Calculated properties

When Mg on Ga's site at the P core of the 30° Shockley partial in GaP (F-43m) (Burgers vector 1/6⟨112⟩, line along ⟨110⟩, glide plane (111), core structure: glide set, with its core atoms paired along the line, one defect per 15.4 Å of line) is calculated with r²SCAN, the nearest-neighbor distance of Mg at the dislocation core, charge state -1 is 2.48 Å, the Löwdin atomic charge of Mg at the dislocation core (defect charge state -1) is 1.45 e, the distance of the lowest-energy site from the dislocation core centre, charge state -1 is 1.8 Å and the excess Voronoi volume of its most stable site in the clean dislocation core, for charge state -1 is 9.5 %.